Q: What does r2SCAN+rVV10//rev-vdW-DF2 give for CH<sub>2</sub>NCH<sub>2</sub>(ads) on Pt(111) (remark: the same calculation in rev-vdW-DF2 missed its lab check)?
A: The formation energy taking CH<sub>4</sub>(g), NH<sub>3</sub>(g) and H<sub>2</sub>(g) as reference states is 2.06 eV.

Task: estimate the r²SCAN result for interstitial H near the interface of Al2O3 on Ge(001) (0.7 Å into the amorphous Al2O3 from interface 1, the upper (001) face of Ge against Al2O3, bonded to 1 O at charge +1, bonded to 1 O at charge -1, Fermi level at the VBM of Ge, against H2 molecules) (remark: one site in one model; its depth differs with its charge; not checked against measurements).
Answer: E<sub>f</sub> (q = +1) -1.42 eV

Task: estimate the r2SCAN+rVV10//rev-vdW-DF2 result for OH on acac-precovered Mo(110) (2.3 acac/nm²) (1.75 nm² cell, acac: acetylacetonate) (remark: the same calculation in rev-vdW-DF2 missed its lab check on clean surfaces; the layer rearranges into a lower form than its reference).
Answer: ΔE<sub>form</sub> (ref. H<sub>2</sub>O(g) and H<sub>2</sub>(g)) -1.36 eV

Q: What does HISS give for a C vacancy near the interface of SiO2 on 4H-SiC(1-100) (0.2 Å into the 4H-SiC from interface 2, at a site bonded to 1 O + 3 Si, Fermi level at the VBM of 4H-SiC, against graphite) (remark: one site in one model; the defect moves or rebonds away from this site; includes a wider rearrangement of the stack; not checked against measurements)?
A: The E<sub>f</sub> (q = +1) is -2.74 eV, the E<sub>f</sub> (q = 0) is -2.29 eV, the E<sub>f</sub> (q = -1) is 2.23 eV and the E<sub>f</sub> (q = -2) is 6.31 eV.

Q: What does rev-vdW-DF2 give for adsorbed Al(CH<sub>3</sub>)F on RhAl(110) (mixed Al/Rh termination, Al(CH<sub>3</sub>) precoverage 6.9 nm⁻²) (lateral cell area: 1.01 nm²) (remark: this method missed its lab check on clean surfaces; the layer rearranges into a higher form than its reference, and a lower one may exist; an adsorbed state may be short-lived)?
A: The E<sub>f</sub> (vs. Al(s), CH<sub>4</sub>(g), HF(g), H<sub>2</sub>(g)) is -0.95 eV and the adsorption energy penalty vs. the clean surface (positive = weaker binding) is 1.52 eV.

Task: estimate the HSE06 result for near-interface Ga_Hf in an a-HfO<sub>2</sub>/a-InGa<sub>3</sub>Zn<sub>2</sub>O<sub>8</sub> stack (1.7 Å into the amorphous HfO2 from interface 1, at a site bonded to 5 O, Fermi level at the VBM of amorphous InGa3Zn2O8, against α-Ga and hcp Hf) (remark: one site in one model; a hybrid's energy for a metal is a doubtful reference; not checked against measurements).
Answer: E<sub>f</sub> (q = 0) 6.95 eV and E<sub>f</sub> (q = -1) 8.00 eV

Q: What does RPBE//rev-vdW-DF2 give for adsorbed SiH<sub>3</sub> on NiSi(111) (mixed Ni/Si termination, CH<sub>2</sub>CHCH<sub>2</sub> precoverage 1.7 nm⁻²) (lateral cell area: 1.16 nm²) (remark: the same calculation in rev-vdW-DF2 missed its lab check on clean surfaces)?
A: The ΔE<sub>form</sub> (ref. SiH<sub>4</sub>(g) and H<sub>2</sub>(g)) is -0.48 eV and the adsorption energy penalty vs. the clean surface (positive = weaker binding) is 0.05 eV.

Q: What does RPBE//rev-vdW-DF2 give for HCO adsorbed on the (211) face of rhodium with an existing adlayer of 1.7 EtCp/nm² (lateral cell area: 1.78 nm²) (remark: the same calculation in rev-vdW-DF2 missed its lab check on clean surfaces)?
A: The formation energy taking CH<sub>4</sub>(g), H<sub>2</sub>O(g) and H<sub>2</sub>(g) as reference states is 1.53 eV.